{"compound": "Tl2PbSiO4", "space_group": "Pmn21", "method": "r²SCAN+rVV10", "energy above hull (E_hull) [meV per atom]": 44, "cohesion energy [eV atom⁻¹]": 4.75, "D_calc [g/cm³]": 7.94, "DFT+SOC formation energy [eV atom⁻¹]": -1.677}
{"compound": "SrTi4N6", "space_group": "Cmcm", "method": "DFT-r2SCAN", "average net Bader charge per Sr atom [e]": 1.47, "average net Bader charge per Ti atom [e]": 2.04, "average net Bader charge per N atom [e]": -1.61}
{"compound": "HfZr2C3", "space_group": "P-3m1", "method": "DFT-r2SCAN", "bulk elastic modulus [GPa]": 235}
{"compound": "As8NiPd3", "space_group": "R-3, No. 148", "method": "DFT-r2SCAN", "V/N [Å³ per atom]": 17.7}
{"compound": "NaAcOSe", "space_group": "P4/nmm", "method": "DFT-r2SCAN", "average net Bader charge per Na atom [e]": 0.80, "average net Bader charge per Ac atom [e]": 2.19, "average net Bader charge per O atom [e]": -1.45, "average net Bader charge per Se atom [e]": -1.54}
{"compound": "Mn5(PO4)2(P2O7)2", "space_group": "P21/c", "method": "r²SCAN+U", "n(Mn 3d) per atom summed over filled states": 4.9, "barycentre of the filled part of the Mn 3d band referenced to the Fermi energy [eV]": -4.12, "n(P 3p) per atom summed over filled states": 1.1, "barycentre of the filled part of the P 3p band referenced to the Fermi energy [eV]": -6.78, "n(O 2p) per atom summed over filled states": 5.0, "barycentre of the filled part of the O 2p band referenced to the Fermi energy [eV]": -4.59}
{"compound": "Au4Ga2Bi3", "space_group": "C2/m", "method": "DFT-r2SCAN", "n(Au 5d) per atom summed over filled states": 9.6, "barycentre of the filled part of the Au 5d band referenced to the Fermi energy [eV]": -4.84, "n(Ga 4s) per atom summed over filled states": 1.3, "barycentre of the filled part of the Ga 4s band referenced to the Fermi energy [eV]": -6.38, "n(Ga 4p) per atom summed over filled states": 2.1, "barycentre of the filled part of the Ga 4p band referenced to the Fermi energy [eV]": -3.95}
{"compound": "V6MoFe", "space_group": "Cmmm", "method": "DFT-r2SCAN", "ρλ product along the least favorable axis [×10⁻¹⁶ Ω m²]": 8.40, "transport spin polarization [%]": 22}
{"compound": "NaO13Ti8", "space_group": "P1, No. 1", "method": "r²SCAN+U", "D_calc [g/cm³]": 4.00}
{"compound": "IrMg2Pd", "space_group": "P4/mmm, No. 123", "method": "DFT-r2SCAN", "N(EF) including spin-orbit coupling [per eV per atom]": 0.36}
{"compound": "Ge3NiRhSc", "space_group": "I4/mmm, No. 139", "method": "DFT-r2SCAN", "Drude plasma frequency [eV]": 3.66, "RMS Fermi velocity [×10⁵ m/s]": 4.68, "ρ·λ [×10⁻¹⁶ Ω m²]": 17.9, "lowest free-carrier plasma energy [eV]": 3.20, "ωp,max [eV]": 3.87, "figure of merit ρλ along the optimal transport axis [×10⁻¹⁶ Ω m²]": 15.8}
{"compound": "C18H24K2O8S2", "space_group": "P-1, No. 2", "method": "r²SCAN + SOC", "energy separation of the spin-split valence bands [meV]": 0.00, "valence-band spin-splitting coefficient α [eV Å]": 0.00, "CB spin splitting [meV]": 0.00, "conduction-band spin-splitting coefficient α [eV Å]": 0.00}
{"compound": "Ba2H2O3", "space_group": "C2/m, No. 12", "method": "DFT-r2SCAN", "calculated min. direct gap [eV]": 3.70}
{"compound": "AsGeLaNi2", "space_group": "P4/nmm, No. 129", "method": "DFT-r2SCAN", "absorption cross section per unit volume of a small sphere in water from 400 to 700 nm [μm²/μm³]": 18, "absorption cross section per unit volume of a small sphere in water from 700 to 1350 nm [μm²/μm³]": 9.0}
{"compound": "Au3LaZn4", "space_group": "P4/mmm, No. 123", "method": "DFT-r2SCAN", "perceptual lightness L*": 85, "color coordinate a*": 3, "b* value": 4, "CIELAB chroma C*": 5}
{"compound": "Bi2K3S6Y", "space_group": "C2/m, No. 12", "method": "r²SCAN + SOC", "energy separation of the spin-split valence bands [meV]": 0.00, "valence-band spin-splitting coefficient α [eV Å]": 0.00, "CB spin splitting [meV]": 0.00, "conduction-band spin-splitting coefficient α [eV Å]": 0.00}
{"compound": "FeGe5Mn2", "space_group": "P-4n2, No. 118", "method": "DFT-r2SCAN", "elastic constant C11 [GPa]": 189, "elastic constant C12 [GPa]": 56.2, "elastic constant C13 [GPa]": 30.0, "elastic constant C33 [GPa]": 160, "elastic constant C44 [GPa]": 74.4, "elastic constant C66 [GPa]": 87.2}
{"compound": "BiO4Sr2", "space_group": "Pbam, No. 55", "method": "DFT-r2SCAN", "absolute value of the nuclear quadrupole coupling constant of bismuth [MHz]": 268, "highest-frequency Bi NQR line [MHz]": 42.4}
{"compound": "Ag3BeF5", "space_group": "I4/mcm, No. 140", "method": "DFT-HSE06", "calculated E_gap [eV]": 2.72}
{"compound": "Au3Ta", "space_group": "Pmmn, No. 59", "method": "DFT-r2SCAN", "average net Bader charge per Ta atom [e]": 1.68, "average net Bader charge per Au atom [e]": -0.56}
{"compound": "Mg8Pd6Sc", "space_group": "R-3, No. 148", "method": "DFT-r2SCAN", "ε2^inter(3 eV)": 8.4, "ε2^inter(5 eV)": 3.0}
{"compound": "CNSbTi3", "space_group": "P-3m1, No. 164", "method": "DFT-r2SCAN", "V/N [Å³ per atom]": 13.0}
{"compound": "Pd2Y3Zn7", "space_group": "R-3m, No. 166", "method": "DFT-r2SCAN", "elastic constant C11 [GPa]": 141, "elastic constant C12 [GPa]": 65.7, "elastic constant C13 [GPa]": 62.7, "elastic constant C33 [GPa]": 153, "elastic constant C44 [GPa]": 29.5, "elastic constant C14 [GPa]": -1.6}
{"compound": "ordered Ga0.875Al0.125P", "space_group": "F-43m, No. 216", "method": "DFT-r2SCAN", "average net Bader charge per Ga atom [e]": 0.91, "average net Bader charge per Al atom [e]": 2.19, "average net Bader charge per P atom [e]": -1.07}